{"compound": "monoclinic La2CrO2I4", "space_group": "C2/m", "method": "r2SCAN+U", "remark": "the magnetic order is undecided", "net magnetic moment [μB per atom]": 0.44}
{"compound": "monoclinic zirconium oxide", "space_group": "P21/c", "method": "GGA-PBEsol", "net magnetic moment [μB per atom]": 0.00}
{"compound": "monoclinic Ba(OH)2·2H2O", "space_group": "Pm", "method": "r2SCAN+rVV10", "net magnetic moment [μB per atom]": 0.00}
{"compound": "tetragonal CaSiP2", "space_group": "I-42d", "method": "r2SCAN+rVV10", "net magnetic moment [μB per atom]": 0.00}